{"compound": "epitaxial V strained to the in-plane lattice of Au(111)", "method": "RPBE", "remark": "the same calculation in r2SCAN+rVV10 missed its lab check on wetting", "energy cost per film atom of growing monolayer 1 from strain-free bulk metal (negative when wetting is favoured) [eV]": 1.20, "ΔE_f (ML 2) per atom vs. unstrained bulk metal [eV]": -0.28, "ΔE_f (ML 3) per atom vs. unstrained bulk metal [eV]": 0.26, "change in surface free energy from the first ML at 0 K, with the metal chemical potential set to the bulk metal [J/m²]": 2.52, "adsorption energy per atom of the first monolayer, free-atom reference (positive = exothermic) [eV]": 3.63, "burial energy per atom of the first monolayer, below the substrate's top layer [eV]": -0.87}
{"compound": "iridium film strained to the in-plane lattice constant of bare, tungsten-terminated WC(0001)", "method": "rev-vdW-DF2", "remark": "the same calculation in r2SCAN+rVV10 missed its lab check on wetting", "energy cost per film atom of growing monolayer 1 from strain-free bulk metal (negative when wetting is favoured) [eV]": -0.88, "ΔE_f (ML 2) per atom vs. unstrained bulk metal [eV]": 0.61, "ΔE_f (ML 3) per atom vs. unstrained bulk metal [eV]": 0.18, "change in surface free energy from the first ML at 0 K, with the metal chemical potential set to the bulk metal [J/m²]": -1.93, "adsorption energy per atom of the first monolayer, free-atom reference (positive = exothermic) [eV]": 8.59}
{"compound": "pseudomorphic Rh on bare WC(0001), ending in W", "method": "r²SCAN+rVV10", "remark": "this method missed its lab check on wetting", "energy cost per film atom of growing monolayer 1 from strain-free bulk metal (negative when wetting is favoured) [eV]": -0.97, "ΔE_f (ML 2) per atom vs. unstrained bulk metal [eV]": 0.52, "ΔE_f (ML 3) per atom vs. unstrained bulk metal [eV]": 0.19, "change in surface free energy from the first ML at 0 K, with the metal chemical potential set to the bulk metal [J/m²]": -2.12, "adsorption energy per atom of the first monolayer, free-atom reference (positive = exothermic) [eV]": 6.76}
{"compound": "pseudomorphic Os on Ag(111)", "method": "r²SCAN+rVV10", "remark": "this method missed its lab check on wetting", "energy cost per film atom of growing monolayer 1 from strain-free bulk metal (negative when wetting is favoured) [eV]": 2.39, "ΔE_f (ML 2) per atom vs. unstrained bulk metal [eV]": -0.29, "ΔE_f (ML 3) per atom vs. unstrained bulk metal [eV]": 0.15, "change in surface free energy from the first ML at 0 K, with the metal chemical potential set to the bulk metal [J/m²]": 5.31, "adsorption energy per atom of the first monolayer, free-atom reference (positive = exothermic) [eV]": 6.18, "burial energy per atom of the first monolayer, below the substrate's top layer [eV]": -0.47}
{"compound": "epitaxial Pt strained to the in-plane lattice of Pd(110)", "method": "RPBE", "remark": "the same calculation in r2SCAN+rVV10 missed its lab check on wetting; the program warned about an electronic state; the slab's magnetism may be an artefact", "energy cost per film atom of growing monolayer 1 from strain-free bulk metal (negative when wetting is favoured) [eV]": 0.21, "ΔE_f (ML 2) per atom vs. unstrained bulk metal [eV]": -0.07, "ΔE_f (ML 3) per atom vs. unstrained bulk metal [eV]": 0.01, "change in surface free energy from the first ML at 0 K, with the metal chemical potential set to the bulk metal [J/m²]": 0.30, "adsorption energy per atom of the first monolayer, free-atom reference (positive = exothermic) [eV]": 4.62, "burial energy per atom of the first monolayer, below the substrate's top layer [eV]": -0.28}
{"compound": "pseudomorphic titanium on the bare (100) face of cubic-phase TaN", "method": "GGA-PBEsol", "remark": "the same calculation in r2SCAN+rVV10 missed its lab check on wetting; depends on the slab's thickness, as the crystal is unstable; a soft, vacancy-free slab, unlike the real crystal; the slab's layers can slide, which moves energies by 0.2 eV", "energy cost per film atom of growing monolayer 1 from strain-free bulk metal (negative when wetting is favoured) [eV]": -0.29, "ΔE_f (ML 2) per atom vs. unstrained bulk metal [eV]": -0.19, "change in surface free energy from the first ML at 0 K, with the metal chemical potential set to the bulk metal [J/m²]": -0.48, "adsorption energy per atom of the first monolayer, free-atom reference (positive = exothermic) [eV]": 6.11}
{"compound": "pseudomorphic Ag on Ir(111)", "method": "RPBE", "remark": "the same calculation in r2SCAN+rVV10 missed its lab check on wetting", "energy cost per film atom of growing monolayer 1 from strain-free bulk metal (negative when wetting is favoured) [eV]": -0.15, "ΔE_f (ML 2) per atom vs. unstrained bulk metal [eV]": 0.08, "ΔE_f (ML 3) per atom vs. unstrained bulk metal [eV]": 0.12, "change in surface free energy from the first ML at 0 K, with the metal chemical potential set to the bulk metal [J/m²]": -0.37, "adsorption energy per atom of the first monolayer, free-atom reference (positive = exothermic) [eV]": 2.17, "burial energy per atom of the first monolayer, below the substrate's top layer [eV]": 0.88}
{"compound": "epitaxial Co strained to the in-plane lattice of Ag(111)", "method": "RPBE", "remark": "the same calculation in r2SCAN+rVV10 missed its lab check on wetting", "energy cost per film atom of growing monolayer 1 from strain-free bulk metal (negative when wetting is favoured) [eV]": 1.48, "ΔE_f (ML 2) per atom vs. unstrained bulk metal [eV]": 0.08, "ΔE_f (ML 3) per atom vs. unstrained bulk metal [eV]": 0.48, "change in surface free energy from the first ML at 0 K, with the metal chemical potential set to the bulk metal [J/m²]": 3.09, "adsorption energy per atom of the first monolayer, free-atom reference (positive = exothermic) [eV]": 2.87, "burial energy per atom of the first monolayer, below the substrate's top layer [eV]": -0.43}
{"compound": "pseudomorphic Os on Cu(100)", "method": "GGA-PBEsol", "remark": "the same calculation in r2SCAN+rVV10 missed its lab check on wetting", "energy cost per film atom of growing monolayer 1 from strain-free bulk metal (negative when wetting is favoured) [eV]": 1.42, "ΔE_f (ML 2) per atom vs. unstrained bulk metal [eV]": 0.74, "ΔE_f (ML 3) per atom vs. unstrained bulk metal [eV]": 0.55, "change in surface free energy from the first ML at 0 K, with the metal chemical potential set to the bulk metal [J/m²]": 3.58, "adsorption energy per atom of the first monolayer, free-atom reference (positive = exothermic) [eV]": 8.04, "burial energy per atom of the first monolayer, below the substrate's top layer [eV]": -0.30}
{"compound": "pseudomorphic Hf on TiN(111), with a full layer of O in the places of the next N", "method": "RPBE", "remark": "the same calculation in r2SCAN+rVV10 missed its lab check on wetting; an idealized termination", "energy cost per film atom of growing monolayer 1 from strain-free bulk metal (negative when wetting is favoured) [eV]": 0.83, "ΔE_f (ML 2) per atom vs. unstrained bulk metal [eV]": 0.05, "ΔE_f (ML 3) per atom vs. unstrained bulk metal [eV]": 0.23, "change in surface free energy from the first ML at 0 K, with the metal chemical potential set to the bulk metal [J/m²]": 1.72, "adsorption energy per atom of the first monolayer, free-atom reference (positive = exothermic) [eV]": 5.07}
{"compound": "epitaxial Ni strained to the in-plane lattice of Mo(110)", "method": "RPBE", "remark": "the same calculation in r2SCAN+rVV10 missed its lab check on wetting", "energy cost per film atom of growing monolayer 1 from strain-free bulk metal (negative when wetting is favoured) [eV]": -0.31, "ΔE_f (ML 2) per atom vs. unstrained bulk metal [eV]": 0.40, "ΔE_f (ML 3) per atom vs. unstrained bulk metal [eV]": 0.25, "change in surface free energy from the first ML at 0 K, with the metal chemical potential set to the bulk metal [J/m²]": -0.70, "adsorption energy per atom of the first monolayer, free-atom reference (positive = exothermic) [eV]": 4.45, "burial energy per atom of the first monolayer, below the substrate's top layer [eV]": 0.72}
{"compound": "epitaxial Ir strained to the in-plane lattice of Ti(0001)", "method": "r²SCAN+rVV10", "remark": "this method missed its lab check on wetting; the slab's magnetism may be an artefact", "energy cost per film atom of growing monolayer 1 from strain-free bulk metal (negative when wetting is favoured) [eV]": -0.83, "ΔE_f (ML 2) per atom vs. unstrained bulk metal [eV]": 1.11, "ΔE_f (ML 3) per atom vs. unstrained bulk metal [eV]": 0.36, "change in surface free energy from the first ML at 0 K, with the metal chemical potential set to the bulk metal [J/m²]": -1.79, "adsorption energy per atom of the first monolayer, free-atom reference (positive = exothermic) [eV]": 8.41, "burial energy per atom of the first monolayer, below the substrate's top layer [eV]": -0.09}
{"compound": "pseudomorphic Re on Pd(111)", "method": "GGA-PBEsol", "remark": "the same calculation in r2SCAN+rVV10 missed its lab check on wetting", "energy cost per film atom of growing monolayer 1 from strain-free bulk metal (negative when wetting is favoured) [eV]": 0.72, "ΔE_f (ML 2) per atom vs. unstrained bulk metal [eV]": -0.33, "ΔE_f (ML 3) per atom vs. unstrained bulk metal [eV]": 0.07, "change in surface free energy from the first ML at 0 K, with the metal chemical potential set to the bulk metal [J/m²]": 1.78, "adsorption energy per atom of the first monolayer, free-atom reference (positive = exothermic) [eV]": 8.07, "burial energy per atom of the first monolayer, below the substrate's top layer [eV]": -0.80}
{"compound": "epitaxial Zn strained to the in-plane lattice of V(110)", "method": "rev-vdW-DF2", "remark": "the same calculation in r2SCAN+rVV10 missed its lab check on wetting", "energy cost per film atom of growing monolayer 1 from strain-free bulk metal (negative when wetting is favoured) [eV]": -0.61, "ΔE_f (ML 2) per atom vs. unstrained bulk metal [eV]": -0.10, "ΔE_f (ML 3) per atom vs. unstrained bulk metal [eV]": 0.01, "change in surface free energy from the first ML at 0 K, with the metal chemical potential set to the bulk metal [J/m²]": -1.57, "adsorption energy per atom of the first monolayer, free-atom reference (positive = exothermic) [eV]": 1.72}
{"compound": "pseudomorphic Ti on Mo(100)", "method": "r²SCAN+rVV10", "remark": "this method missed its lab check on wetting; the slab's magnetism may be an artefact", "energy cost per film atom of growing monolayer 1 from strain-free bulk metal (negative when wetting is favoured) [eV]": -1.32, "ΔE_f (ML 2) per atom vs. unstrained bulk metal [eV]": -0.01, "ΔE_f (ML 3) per atom vs. unstrained bulk metal [eV]": 0.10, "change in surface free energy from the first ML at 0 K, with the metal chemical potential set to the bulk metal [J/m²]": -2.14, "adsorption energy per atom of the first monolayer, free-atom reference (positive = exothermic) [eV]": 6.19, "burial energy per atom of the first monolayer, below the substrate's top layer [eV]": 0.97}
{"compound": "epitaxial Mg strained to the in-plane lattice of Zr(0001)", "method": "GGA-PBEsol", "remark": "the same calculation in r2SCAN+rVV10 missed its lab check on wetting", "energy cost per film atom of growing monolayer 1 from strain-free bulk metal (negative when wetting is favoured) [eV]": -0.43, "ΔE_f (ML 2) per atom vs. unstrained bulk metal [eV]": -0.08, "ΔE_f (ML 3) per atom vs. unstrained bulk metal [eV]": -0.05, "change in surface free energy from the first ML at 0 K, with the metal chemical potential set to the bulk metal [J/m²]": -0.78, "adsorption energy per atom of the first monolayer, free-atom reference (positive = exothermic) [eV]": 2.14, "burial energy per atom of the first monolayer, below the substrate's top layer [eV]": 0.76}
{"compound": "epitaxial Fe strained to the in-plane lattice of Ta(110)", "method": "GGA-PBEsol", "remark": "the same calculation in r2SCAN+rVV10 missed its lab check on wetting", "energy cost per film atom of growing monolayer 1 from strain-free bulk metal (negative when wetting is favoured) [eV]": 0.20, "ΔE_f (ML 2) per atom vs. unstrained bulk metal [eV]": 0.26, "ΔE_f (ML 3) per atom vs. unstrained bulk metal [eV]": 0.47, "change in surface free energy from the first ML at 0 K, with the metal chemical potential set to the bulk metal [J/m²]": 0.42, "adsorption energy per atom of the first monolayer, free-atom reference (positive = exothermic) [eV]": 5.46, "burial energy per atom of the first monolayer, below the substrate's top layer [eV]": 0.00}
{"compound": "pseudomorphic Cu on graphene", "method": "r²SCAN+rVV10", "remark": "this method missed its lab check on wetting", "energy cost per film atom of growing monolayer 1 from strain-free bulk metal (negative when wetting is favoured) [eV]": 0.91, "ΔE_f (ML 2) per atom vs. unstrained bulk metal [eV]": 0.20, "ΔE_f (ML 3) per atom vs. unstrained bulk metal [eV]": 0.01, "change in surface free energy from the first ML at 0 K, with the metal chemical potential set to the bulk metal [J/m²]": 2.79, "adsorption energy per atom of the first monolayer, free-atom reference (positive = exothermic) [eV]": 3.23}
{"compound": "epitaxial Al strained to the in-plane lattice of Ir(111)", "method": "rev-vdW-DF2", "remark": "the same calculation in r2SCAN+rVV10 missed its lab check on wetting", "energy cost per film atom of growing monolayer 1 from strain-free bulk metal (negative when wetting is favoured) [eV]": -1.00, "ΔE_f (ML 2) per atom vs. unstrained bulk metal [eV]": -0.21, "ΔE_f (ML 3) per atom vs. unstrained bulk metal [eV]": 0.11, "change in surface free energy from the first ML at 0 K, with the metal chemical potential set to the bulk metal [J/m²]": -2.47, "adsorption energy per atom of the first monolayer, free-atom reference (positive = exothermic) [eV]": 4.34, "burial energy per atom of the first monolayer, below the substrate's top layer [eV]": -0.66}
{"compound": "pseudomorphic Pt on Rh(111)", "method": "RPBE", "remark": "the same calculation in r2SCAN+rVV10 missed its lab check on wetting", "energy cost per film atom of growing monolayer 1 from strain-free bulk metal (negative when wetting is favoured) [eV]": -0.36, "ΔE_f (ML 2) per atom vs. unstrained bulk metal [eV]": 0.05, "ΔE_f (ML 3) per atom vs. unstrained bulk metal [eV]": 0.06, "change in surface free energy from the first ML at 0 K, with the metal chemical potential set to the bulk metal [J/m²]": -0.89, "adsorption energy per atom of the first monolayer, free-atom reference (positive = exothermic) [eV]": 5.19, "burial energy per atom of the first monolayer, below the substrate's top layer [eV]": 0.43}
{"compound": "epitaxial Fe strained to the in-plane lattice of W(100)", "method": "RPBE", "remark": "the same calculation in r2SCAN+rVV10 missed its lab check on wetting", "energy cost per film atom of growing monolayer 1 from strain-free bulk metal (negative when wetting is favoured) [eV]": -0.61, "ΔE_f (ML 2) per atom vs. unstrained bulk metal [eV]": -0.05, "ΔE_f (ML 3) per atom vs. unstrained bulk metal [eV]": 0.08, "change in surface free energy from the first ML at 0 K, with the metal chemical potential set to the bulk metal [J/m²]": -0.96, "adsorption energy per atom of the first monolayer, free-atom reference (positive = exothermic) [eV]": 4.88, "burial energy per atom of the first monolayer, below the substrate's top layer [eV]": 0.93}
{"compound": "epitaxial Cu strained to the in-plane lattice of Fe(100)", "method": "GGA-PBEsol", "remark": "the same calculation in r2SCAN+rVV10 missed its lab check on wetting", "energy cost per film atom of growing monolayer 1 from strain-free bulk metal (negative when wetting is favoured) [eV]": -0.19, "ΔE_f (ML 2) per atom vs. unstrained bulk metal [eV]": 0.04, "ΔE_f (ML 3) per atom vs. unstrained bulk metal [eV]": 0.02, "change in surface free energy from the first ML at 0 K, with the metal chemical potential set to the bulk metal [J/m²]": -0.39, "adsorption energy per atom of the first monolayer, free-atom reference (positive = exothermic) [eV]": 4.26, "burial energy per atom of the first monolayer, below the substrate's top layer [eV]": 0.83}
{"compound": "pseudomorphic Pt on W(110)", "method": "rev-vdW-DF2", "remark": "the same calculation in r2SCAN+rVV10 missed its lab check on wetting", "energy cost per film atom of growing monolayer 1 from strain-free bulk metal (negative when wetting is favoured) [eV]": -1.03, "ΔE_f (ML 2) per atom vs. unstrained bulk metal [eV]": 0.03, "ΔE_f (ML 3) per atom vs. unstrained bulk metal [eV]": 0.19, "change in surface free energy from the first ML at 0 K, with the metal chemical potential set to the bulk metal [J/m²]": -2.31, "burial energy per atom of the first monolayer, below the substrate's top layer [eV]": 0.96}
{"compound": "pseudomorphic molybdenum on the bare (0001) surface of θ-phase TaN terminated by tantalum", "method": "RPBE", "remark": "the same calculation in r2SCAN+rVV10 missed its lab check on wetting", "energy cost per film atom of growing monolayer 1 from strain-free bulk metal (negative when wetting is favoured) [eV]": 0.18, "ΔE_f (ML 2) per atom vs. unstrained bulk metal [eV]": 0.14, "ΔE_f (ML 3) per atom vs. unstrained bulk metal [eV]": 0.30, "change in surface free energy from the first ML at 0 K, with the metal chemical potential set to the bulk metal [J/m²]": 0.40, "adsorption energy per atom of the first monolayer, free-atom reference (positive = exothermic) [eV]": 5.47}
{"compound": "pseudomorphic W on Al(111)", "method": "GGA-PBEsol", "remark": "the same calculation in r2SCAN+rVV10 missed its lab check on wetting", "energy cost per film atom of growing monolayer 1 from strain-free bulk metal (negative when wetting is favoured) [eV]": 1.22, "ΔE_f (ML 2) per atom vs. unstrained bulk metal [eV]": 0.19, "ΔE_f (ML 3) per atom vs. unstrained bulk metal [eV]": 0.41, "change in surface free energy from the first ML at 0 K, with the metal chemical potential set to the bulk metal [J/m²]": 2.81, "adsorption energy per atom of the first monolayer, free-atom reference (positive = exothermic) [eV]": 7.92, "burial energy per atom of the first monolayer, below the substrate's top layer [eV]": -1.07}
{"compound": "coherent epitaxial Au layer on clean ZrN(100)", "method": "GGA-PBEsol", "remark": "the same calculation in r2SCAN+rVV10 missed its lab check on wetting", "energy cost per film atom of growing monolayer 1 from strain-free bulk metal (negative when wetting is favoured) [eV]": 0.55, "ΔE_f (ML 2) per atom vs. unstrained bulk metal [eV]": 0.10, "ΔE_f (ML 3) per atom vs. unstrained bulk metal [eV]": 0.00, "change in surface free energy from the first ML at 0 K, with the metal chemical potential set to the bulk metal [J/m²]": 0.85, "adsorption energy per atom of the first monolayer, free-atom reference (positive = exothermic) [eV]": 3.18}
{"compound": "pseudomorphic Re on Al(100)", "method": "r²SCAN+rVV10", "remark": "this method missed its lab check on wetting", "energy cost per film atom of growing monolayer 1 from strain-free bulk metal (negative when wetting is favoured) [eV]": 1.65, "ΔE_f (ML 2) per atom vs. unstrained bulk metal [eV]": -0.37, "ΔE_f (ML 3) per atom vs. unstrained bulk metal [eV]": 0.26, "change in surface free energy from the first ML at 0 K, with the metal chemical potential set to the bulk metal [J/m²]": 3.32, "adsorption energy per atom of the first monolayer, free-atom reference (positive = exothermic) [eV]": 6.31, "burial energy per atom of the first monolayer, below the substrate's top layer [eV]": -1.36}
{"compound": "tungsten film strained to the in-plane lattice constant of bare, titanium-terminated TiN(111)", "method": "RPBE", "remark": "the same calculation in r2SCAN+rVV10 missed its lab check on wetting; the slab's magnetism may be an artefact", "energy cost per film atom of growing monolayer 1 from strain-free bulk metal (negative when wetting is favoured) [eV]": 0.71, "ΔE_f (ML 2) per atom vs. unstrained bulk metal [eV]": 0.12, "ΔE_f (ML 3) per atom vs. unstrained bulk metal [eV]": 0.40, "change in surface free energy from the first ML at 0 K, with the metal chemical potential set to the bulk metal [J/m²]": 1.48, "adsorption energy per atom of the first monolayer, free-atom reference (positive = exothermic) [eV]": 6.94}
{"compound": "pseudomorphic Rh on Ag(100)", "method": "GGA-PBEsol", "remark": "the same calculation in r2SCAN+rVV10 missed its lab check on wetting", "energy cost per film atom of growing monolayer 1 from strain-free bulk metal (negative when wetting is favoured) [eV]": 1.43, "ΔE_f (ML 2) per atom vs. unstrained bulk metal [eV]": -0.15, "ΔE_f (ML 3) per atom vs. unstrained bulk metal [eV]": 0.15, "change in surface free energy from the first ML at 0 K, with the metal chemical potential set to the bulk metal [J/m²]": 2.80, "adsorption energy per atom of the first monolayer, free-atom reference (positive = exothermic) [eV]": 5.24, "burial energy per atom of the first monolayer, below the substrate's top layer [eV]": -0.65}
{"compound": "epitaxial Ru strained to the in-plane lattice of Au(110)", "method": "rev-vdW-DF2", "remark": "the same calculation in r2SCAN+rVV10 missed its lab check on wetting", "energy cost per film atom of growing monolayer 1 from strain-free bulk metal (negative when wetting is favoured) [eV]": 2.15, "ΔE_f (ML 2) per atom vs. unstrained bulk metal [eV]": 0.45, "change in surface free energy from the first ML at 0 K, with the metal chemical potential set to the bulk metal [J/m²]": 2.85, "adsorption energy per atom of the first monolayer, free-atom reference (positive = exothermic) [eV]": 5.01, "burial energy per atom of the first monolayer, below the substrate's top layer [eV]": -0.56}
{"compound": "epitaxial Zn strained to the in-plane lattice of Cu(110)", "method": "GGA-PBEsol", "remark": "the same calculation in r2SCAN+rVV10 missed its lab check on wetting", "energy cost per film atom of growing monolayer 1 from strain-free bulk metal (negative when wetting is favoured) [eV]": -0.52, "ΔE_f (ML 2) per atom vs. unstrained bulk metal [eV]": -0.01, "ΔE_f (ML 3) per atom vs. unstrained bulk metal [eV]": -0.04, "change in surface free energy from the first ML at 0 K, with the metal chemical potential set to the bulk metal [J/m²]": -0.93, "adsorption energy per atom of the first monolayer, free-atom reference (positive = exothermic) [eV]": 2.10, "burial energy per atom of the first monolayer, below the substrate's top layer [eV]": 0.24}
{"compound": "coherent epitaxial Mg layer on clean TiC(100)", "method": "r²SCAN+rVV10", "remark": "this method missed its lab check on wetting", "energy cost per film atom of growing monolayer 1 from strain-free bulk metal (negative when wetting is favoured) [eV]": -0.48, "ΔE_f (ML 2) per atom vs. unstrained bulk metal [eV]": 0.05, "ΔE_f (ML 3) per atom vs. unstrained bulk metal [eV]": 0.05, "change in surface free energy from the first ML at 0 K, with the metal chemical potential set to the bulk metal [J/m²]": -0.83, "adsorption energy per atom of the first monolayer, free-atom reference (positive = exothermic) [eV]": 2.30}